Simulation summary

Ti₃Co₃NiPtAl₂ (space group Cm)
functional: r2SCAN
average volume per atom: 13 Å3/atom

Sc2NbZn (space group P4/mmm), (110) surface, 4.3 Å film
functional: r2SCAN
surface energy γ: 1.3 J m-2

MgAg₂SiTe₂S₂ (space group C2)
functional: PBEsol
remark: doubtful
harmonic average of the effective mass of holes over crystal directions: 0.427 m_e

MnIr₂Al₄ intermetallic (space group R-3m), (0001) face, film 13.4 angstroms in thickness
functional: r2SCAN
average distance from each atom to its closest neighbor: 2.507 Å
vertical distance between the film's topmost and bottommost nuclei: 11.76 Å
shortest interatomic distance d_min: 2.470 Å

manganese nickel antimonide (Mn₂Ni₉Sb) (space group P4/mmm), neutral vacant Ni site (VNi) (site 3 of 4), 48-atom supercell
functional: PBEsol
DOS within ~0.4 eV of EF: 1.029 states/eV per atom
spin polarisation near the Fermi level: 10.29 %
total spin magnetic moment of the cell: 37.2 Bohr magnetons
largest local magnetic moment (spin contribution): 3.192 Bohr magnetons

Hf₅ZrRu₆ intermetallic (space group Cmmm)
functional: PET-OMat-S (machine-learned potential)
remark: without LO-TO splitting
highest phonon wavenumber at q = 0 (without LO–TO splitting): 226 cm-1

HfNiGa intermetallic (space group P-62m), (10-10) face, film 17.6 angstroms in thickness
functional: SG4
DOS within ~0.2 eV of EF: 0.505 states/eV per atom

Fe7Co5PdNi (space group P4mm)
functional: PBEsol
single-crystal elastic constant C13: 202.7 GPa
single-crystal elastic constant C33: 238.4 GPa
single-crystal elastic constant C44: 132.7 GPa
largest local magnetic moment (spin contribution): 2.854 Bohr magnetons
Voigt-Reuss-Hill Poisson ratio ν_VRH: 0.350

YScAuAg (space group F-43m), neutral O interstitial, 32-atom cell
functional: r2SCAN
largest displacement of a host atom: 0.575 Å

Ga₂BAs₃ (space group I-4m2)
functional: r2SCAN
a: 3.774 Å
c lattice constant: 16.44 Å
calculated density: 5.318 g/cm³
average distance from each atom to its closest neighbor: 2.299 Å
shortest interatomic distance d_min: 2.200 Å

indium aluminum arsenide (In₂AlAs₃) (space group P6₃mc), (10-10) face, film 10.9 angstroms in thickness
functional: HISS
calculated bandgap: 1.7 eV

wurtzite AlN (space group P63mc), Cr substituting for Al, 1 in 36
functional: r2SCAN
a: 3.113 Å
c lattice constant: 4.977 Å
avg. dopant–NN distance (4 neighbors): 1.963 Å
volume change per atom: 0.369 %

yttrium osmium silicide (YOs₂Si₂) (space group I4/mmm), neutral Os self-interstitial (Osᵢ), 25-atom supercell
functional: WC
DOS within ~0.4 eV of EF: 0.528 states/eV per atom

CaRh₂Al₂ intermetallic (space group P4/mbm), (100) face, film 3.7 angstroms in thickness
functional: PBEsol+DMFT
largest long-lived d-shell local moment in the paramagnetic state: 0.031 Bohr magnetons
largest instantaneous d-shell magnetic moment: 1.052 Bohr magnetons
quasiparticle mass enhancement factor m*/mb: 1.038

Ti₆CoNi₅ intermetallic (space group C2/m)
functional: r2SCAN
remark: doubtful: the cell and its end members may not have kept one structure
formation energy referenced to the Immm phases of TiCo and TiNi: 0.805 meV atom⁻¹

V₂RhPt intermetallic (space group Cmmm), neutral Pt antisite on the Rh site (Pt_Rh), 32-atom supercell
functional: r²SCAN+SOC
DOS within ~0.4 eV of EF: 0.821 states/eV per atom